Formula; System; Functional; Remark; Transition-state Bader charge of the reacting W atom [e]; Transition-state Bader charge of the reacting F atom [e]
W(110) with 0.9 F per nm² on its terrace; etch step *WO2F + *F → WO2F2(g) (the W is an adatom, and takes F from the terrace), 1.13 nm² cell; r²SCAN+rVV10; the saddle may be that of another motion; 1.79; -0.70